| formula | symmetry | system | method | remark | result |
|---|---|---|---|---|---|
| FeIr2Ge | Fm-3m | - | optB88-vdW+SOC | - | density of states within about 0.2 eV of the Fermi energy 1.234 states/eV per atom; maximum atom-resolved spin moment 2.837 μ_B; max. abs. orbital moment on a single atom 0.047 μ_B |
| Rb4KNaBi2 | P-6m2 | - | DFT-HSE06 | - | theoretical direct band gap 0.343 eV |
| CdSiS | P3m1 | - | r2SCAN+rVV10 | - | volume 21.7 A^3/atom |
| KRbNaHoF6 | F-43m | - | SevenNet-l3i5 (machine-learned potential) | - | volume 17.8 A^3/atom |
| Mn2Ge | P63/mmc | -3% uniaxial strain along [0001] | DFT (LDA) | - | magnetic moment 0.92 μB/atom |
| Ca3BiO6 | R-3 | - | BLYP | - | density of states within about 0.2 eV of the Fermi energy 1.343 states/eV per atom |
| PbH3Br | Cmc21 | - | rVV10 | doubtful | harmonic mean of the directional hole effective masses 1.005 mₑ |
| Nb2BiS6 | C2/m | - | DFT (LDA) | - | theoretical electronic band gap 0.00 eV |
| NiPtAu2Ag4 | Pm | -1.5% biaxial strain in the (001) plane | DFT-PBEsol | - | density of states within about 0.2 eV of the Fermi energy 0.461 states/eV per atom; energy relative to the unstrained structure 6.511 meV per atom; ⟨σ∥⟩ (tension positive) -4.598 GPa |
| Ca3MgZn2N2As2 | Pm | on the lattice of Ca3CdZn2N2As2 | DFT-r2SCAN | - | strong-absorption onset (α = 10 μm⁻¹) 2.407 eV; reflectance at 589 nm 31.26 %; real part of the complex refractive index at 589 nm 3.529; extinction coefficient k at 589 nm 0.157; real part of the complex refractive index at 193 nm 1.587; extinction coefficient k at 193 nm 1.770 |
| InGa6As7 | R3m | - | r2SCAN-L | doubtful: it includes the strain energy of another functional's geometry | ΔHf -0.39 eV atom⁻¹ |
| sinoite (disilicon dinitride oxide) | - | - | DFT-r2SCAN | - | theoretical direct band gap 5.631 eV |